Simulation summary

With r²SCAN ΔSCF on r²SCAN+rVV10 geometries, we obtain for a surface Al atom (bonded to 3 N and 2 F; 1.7 Å below the surface's top heavy atom; one of 3 alike) of F/AlN(0001) at θ = 0.75 F per surface Al (remark: its lab check passed, but had no case like this; the slab has an unscreened polarization field) a final-state contribution to the Al 2p3/2 core-level shift relative to the substrate peak of 0.28 eV.